DFT results

r²SCAN+rVV10 run on β-Si3N4(0001) with 6.0 NH2 and 6.0 NH per nm², reaction N-H* + SnCl4 → N-SnCl3* + HCl (first ligand exchange), 1.50 nm² cell finished: length of the new Sn-N bond in the product = 1.97 Å